compound  space group  case  functional  remark  result
La3Pd3Ge  Imm2  -  DFT (PBEsol)  -  softest optical mode frequency at q = 0 (negative if unstable) 44.83 cm^-1
Sc3AuIn2  P4/mmm  -  PET-MAD-S 1.6 (machine-learned potential)  -  ΔEf -0.63 eV atom⁻¹
Bi3O4Br  P4/mmm  neutral Bi interstitial (Bi_i), 32-atom supercell, elemental reference states  DFT (r2SCAN)  -  formation energy 5.57 eV
CoPd5  Cmmm  -  MEAM (force field)  without LO-TO splitting  top zone-centre optical mode 247 cm^-1
La2AlSi  Pmc21  -  r2SCAN+SOC  -  average DOS within approximately ±0.4 eV of the Fermi level 0.830 states/eV per atom
NdAlGe2  P-3m1  -  HSE12  doubtful: it relaxed to a cell whose proportions differ from the given one's by over 8%  average DOS within approximately ±0.4 eV of the Fermi level 0.364 states/eV per atom; spin polarization around the Fermi energy 82.07 %; maximum local spin moment 3.754 Bohr magnetons
Hf2CSb  P63/mmc  (11-20) surface, 6.8 Å film  rev-vdW-DF2  doubtful: it includes the strain energy of another functional's geometry  specific surface energy 1.97 J/m²
ordered Hf0.5Zr0.5V2  F-43m  neutral Hf-site vacancy (v_Hf), 24-atom host supercell  DFT (r2SCAN)  -  average DOS within approximately ±0.4 eV of the Fermi level 1.355 states/eV per atom
Li2BaGeO4  I-42m  (100) surface, 8.1 Å film  DFT (PBEsol)  -  electron affinity 3.00 eV
ordered Hf0.5Ti1.5Al  P-3m1  substitutional Zr on the Ti site (ZrTi) (14-fold site), 16.7% Zr substitution  WC+SOC  -  average DOS within approximately ±0.4 eV of the Fermi level 0.993 states/eV per atom
MnCo2Al (110) surface  Fm-3m  6.0 Å thick film  DFT (PBEsol)  -  calculated E_gap 0.00 eV
RhNiP  P4/nmm  -  PBEsol+DMFT  -  largest screened d-shell local moment in the paramagnetic phase 0.033 Bohr magnetons; max. d-shell μ_inst 1.188 Bohr magnetons
Cs2As3  Fmmm  neutral Cs interstitial (Cs_i), 30-atom host supercell  DFT (r2SCAN)  -  maximum change in position of a host atom 1.153 Å
CaLa2Zn  P4/mmm  neutral La interstitial (La_i), 32-atom host supercell  vdW-DF3-opt2  -  average DOS within approximately ±0.4 eV of the Fermi level 1.238 states/eV per atom
Au8Zn2Sn  C2/m  -  DFT (PBEsol)  -  average DOS within approximately ±0.4 eV of the Fermi level 0.268 states/eV per atom; Hill shear modulus 25.20 GPa; modulus of elasticity (Hill average) 71.16 GPa; ν (Hill average) 0.412; polycrystalline longitudinal sound velocity 3.221 km s⁻¹; polycrystalline shear wave velocity 1.248 km s⁻¹
Y2MnS4  Cmc21  substitutional As on the S site (AsS) (site 4 of 4), substitution level 1/16  DFT (PBEsol)  not the ground state; doubtful: the moment doesn't fit the electron count, so bands are partly filled on this k-mesh  average DOS within approximately ±0.4 eV of the Fermi level 0.232 states/eV per atom; spin polarization around the Fermi energy 68.29 %; total spin moment per cell 18.73 Bohr magnetons; maximum local spin moment 4.222 Bohr magnetons
AuCu2I2Br2  Cmm2  -  DFT (PBEsol)  -  average DOS within approximately ±0.4 eV of the Fermi level 0.739 states/eV per atom
Cs2TiClBr5 (100) surface  I4mm  7.5 Å thick film  DFT (PBEsol)  -  VBM depth below vacuum 6.34 eV
Ta4Mo5 (110) surface  I4/mmm  13.6 Å thick film  rev-vdW-DF2  -  average DOS within approximately ±0.2 eV of the Fermi level 0.770 states/eV per atom
PdAgZn2  Fm-3m  -  DFT (r2SCAN)  -  average DOS within approximately ±0.4 eV of the Fermi level 0.295 states/eV per atom
Au3Bi5Sb  P31m  neutral interstitial B (B_i), 27-atom host supercell  hybrid DFT (HSE06)  -  average DOS within approximately ±0.4 eV of the Fermi level 0.403 states/eV per atom
Hf2SnSSe5  Cm  two-dimensional crystal, 1 monolayer  r2SCAN+D3(BJ)  -  energy of cleavage 0.30 J/m²
KBa2BiO5  Immm  -  MACE-MPA-0 (machine-learned potential)  -  ΔEf -1.99 eV atom⁻¹
In8P4As3Sb  P3m1  neutral P-site vacancy (VP) (site 3 of 4), 48-atom host supercell  DFT (PBEsol)  doubtful  total spin moment per cell 0.242 Bohr magnetons; maximum local spin moment 0.037 Bohr magnetons